First-principles data

formula & space group & method & net magnetization [μB per atom] \\
\hline
NaOH & Pbcm & DFT-HSE06 & 0.00 \\
TaTc2P & Fm-3m, #225 & DFT-PBE & 0.00 \\
LiTi2H5 & P3m1, #156 & DFT-PBE & 0.00 \\
Mg4Rh3P & Im-3m & DFT-r2SCAN & 0.00 \\
AuTe2Cl & Cmcm, #63 & r2SCAN+rVV10 & 0.00 \\
zirconium nitride bromide & Pmmn, #59 & r2SCAN+D4 & 0.00 \\
MoTc2Al & Fm-3m, #225 & DFT-r2SCAN & 0.00 \\
niobium iron antimonide half-Heusler & - & DFT-r2SCAN & 0.00 \\
CaPbTi2O6 & Cmc21, #36 & DFT-r2SCAN & 0.00 \\
GaAlTeO6 & P312, #149 & DFT-r2SCAN & 0.00 \\
LiInSnO4 & Imma, #74 & DFT-HSE06 & 0.00 \\
IrOF4 & I4/m, #87 & r2SCAN+D4 & 0.00 \\
Mg2CdMoO6 & R3 & DFT-r2SCAN & 0.00 \\
Tl2PtI6 & Fm-3m, #225 & DFT-r2SCAN & 0.00 \\
HgSn2S5 & P21/m, #11 & r2SCAN+rVV10 & 0.00 \\
K2(OH)Br & P21/m, #11 & r2SCAN+rVV10 & 0.00 \\